| formula | case | functional | remark | result |
|---|---|---|---|---|
| amorphous In-Ga-O with In:Ga = 2:1 | In atom (bonded to 5 O; 3.11 Å from the defect) at interstitial H (charge +1; as a hydroxyl; nearest metals In at 2.5 Å, In at 2.6 Å, In at 2.8 Å, Ga at 2.8 Å and In at 3.1 Å) | LAK on r2SCAN geometries | such values missed their lab check, which had only other elements; a learned potential made the glass | ¹¹⁵In quadrupolar coupling constant C_Q -321 MHz |
| amorphous In-Zn-O with In:Zn = 5:1 | In atom (bonded to 6 O; 3.65 Å from the defect) at interstitial H (charge -1; as H on metal; nearest metals In at 1.8 Å, In at 1.9 Å, In at 3.0 Å, In at 3.5 Å and Zn at 3.6 Å) | LAK on r2SCAN geometries | such values missed their lab check, which had only other elements; a learned potential made the glass; usually not the lowest form at this charge | ¹¹⁵In quadrupolar coupling constant C_Q -215 MHz |
| amorphous In-Ga-Zn-O (In:Ga:Zn = 3:2:1) | In atom (bonded to 6 O; 2.87 Å from the defect) at interstitial H (charge -1; as a hydroxyl; nearest metals Ga at 2.3 Å, Ga at 2.6 Å, Zn at 2.6 Å, Ga at 2.7 Å and In at 2.9 Å) | LAK on r2SCAN geometries | such values missed their lab check, which had only other elements; a learned potential made the glass; it may ionize in a larger cell; metals trap two of the electrons, and in HSE06 such forms are almost never as stable as charge +1 | ¹¹⁵In quadrupolar coupling constant C_Q 154 MHz |
| amorphous In-Ga oxide (In:Ga = 1:5) | In atom (bonded to 6 O at 2.08 to 2.28 Å), defect-free, quenched sample 7 | r2SCAN with semicore states | such values missed their lab check, which had only other elements; a learned potential made the glass | ¹¹⁵In quadrupolar coupling constant C_Q 115 MHz |
| amorphous form of In2O3 | In atom (bonded to 5 O; 3.76 Å from the defect) at interstitial H (charge -1; as H on metal; nearest metals In at 1.8 Å, In at 2.0 Å, In at 3.1 Å, In at 3.2 Å and In at 3.2 Å) | LAK on r2SCAN geometries | such values missed their lab check, which had only other elements; a learned potential made the glass; usually not the lowest form at this charge; the sign means little, as η is near 1 | ¹¹⁵In quadrupolar coupling constant C_Q 266 MHz |
| amorphous In-Zn-O with In:Zn = 2:1 | In atom (bonded to 5 O; 3.97 Å from the defect) at two interstitial H from a split H2 (charge 0; as one H on metal and a hydroxyl; the metals nearest to either H are Zn at 1.6 Å, Zn at 1.7 Å, In at 2.6 Å, Zn at 2.6 Å and In at 2.6 Å) | HSE06 on r2SCAN geometries | such values missed their lab check, which had only other elements; a learned potential made the glass | ¹¹⁵In quadrupolar coupling constant C_Q -70 MHz |
| amorphous In-Ga-Zn-O (In:Ga:Zn = 10:1:1) | In atom (bonded to 6 O; 3.17 Å from the defect) at interstitial H (charge -1; as a hydroxyl; nearest metals Ga at 2.5 Å, In at 2.7 Å, In at 2.9 Å, In at 2.9 Å and In at 2.9 Å) | DFT-r2SCAN | such values missed their lab check, which had only other elements; a learned potential made the glass; metals trap two of the electrons, and in HSE06 such forms are almost never as stable as charge +1 | ¹¹⁵In quadrupolar coupling constant C_Q -329 MHz; quadrupolar asymmetry 0.81 |
| amorphous In-Ga-O with In:Ga = 3:1 | In atom (bonded to 4 O at 2.05 to 2.15 Å), non-defective cell, melt-quench realization 8 | LAK on r2SCAN geometries | such values missed their lab check, which had only other elements; a learned potential made the glass | ¹¹⁵In quadrupolar coupling constant C_Q 215 MHz |
| amorphous form of InGaZnO4 | In atom (bonded to 5 O; to 6 O without the defect; 2.81 Å from the defect) at an O vacancy with one H 2.6 Å away (charge -1; as H on metal; the missing O was bonded to 1 In, 1 Ga and 1 Zn; the metals nearest to the vacant site are In at 1.5 Å, Ga at 1.6 Å, Ga at 2.6 Å, Ga at 3.5 Å and Ga at 3.6 Å) | HSE06 on r2SCAN geometries | such values missed their lab check, which had only other elements; a learned potential made the glass; the structure isn't a minimum in HSE06; metals trap two of the electrons, and in HSE06 such forms are almost never as stable as charge +1 | ¹¹⁵In quadrupolar coupling constant C_Q 327 MHz |
| amorphous In-Ga oxide (In:Ga = 1:1) | In atom (neighbours O at 2.03, 2.04, 2.06 and 2.11 Å; nearest metal In at 3.24 Å; 2.44 Å from the defect) at an O vacancy (charge +2; the missing O was bonded to 1 In and 2 Ga; nearest metals In at 2.4 Å, Ga at 2.9 Å, In at 3.3 Å, Ga at 3.4 Å and Ga at 3.5 Å) | DFT-r2SCAN | such values missed their lab check, which had only other elements; a learned potential made the glass; includes a lasting rearrangement of the glass | ¹¹⁵In quadrupolar coupling constant C_Q -293 MHz; quadrupolar asymmetry 0.32 |
| amorphous In-Ga oxide (In:Ga = 1:2) | In atom (bonded to 6 O; to 5 O without the defect; 3.27 Å from the defect) at an O vacancy holding one H (charge -1; as H on metal; the missing O was bonded to 1 In and 2 Ga; nearest metals Ga at 1.5 Å, In at 1.6 Å, Ga at 2.3 Å, Ga at 3.3 Å and In at 3.4 Å) | HSE06 on r2SCAN geometries | such values missed their lab check, which had only other elements; a learned potential made the glass; metals trap two of the electrons, and in HSE06 such forms are almost never as stable as charge +1 | ¹¹⁵In quadrupolar coupling constant C_Q -407 MHz |
| amorphous In-Ga-Zn-O (In:Ga:Zn = 3:1:1) | In atom (with a share of the trapped electrons; neighbours O at 2.15, 2.18, 2.23, 2.53 and 2.65 Å; nearest metal Zn at 3.13 Å; 1.75 Å from the defect) at an O vacancy (charge 0; the missing O was bonded to 2 In and 2 Zn; nearest metals In at 1.6 Å, In at 1.8 Å, Zn at 2.3 Å, Zn at 2.5 Å and Zn at 3.2 Å) | DFT-r2SCAN | such values missed their lab check, which had only other elements; a learned potential made the glass; includes a lasting rearrangement of the glass | ¹¹⁵In quadrupolar coupling constant C_Q -198 MHz; quadrupolar asymmetry 0.04 |